First-principles data

Q: What does optB88-vdW//r2SCAN+rVV10 give for bis(ethylcyclopentadienyl)ruthenium adsorbed on a full inhibitor layer of benzoic acid (bound by PhCOOH + OH* → C7H5O2* + H2O; 3.4 per nm²) on a-SiO2 with a surface OH coverage of 4.1 per nm² (1.45 nm² surface unit cell) (remark: not checked against measurements; one patch of a glass that a learned potential made; the slab has a lower form)?
A: The molecular adsorption energy (negative if bound) is -1.10 eV.

Task: estimate the r2SCAN+rVV10 result for MoCl5 adsorbed on Si0.5Ge0.5(100)-2×1 surface with one hydrogen atom bonded to each end of every dimer (1.22 nm² surface unit cell) (remark: not checked against measurements; one random arrangement of the alloy).
Answer: molecular adsorption energy (negative if bound) -0.83 eV